{"compound": "CuTe (001) on LuRh2 (111)", "method": "r2SCAN+rVV10", "W_sep [J/m2]": 1.97, "shortest interatomic distance across the interface [Å]": 2.55, "contact potential difference V_CPD [eV]": 0.95}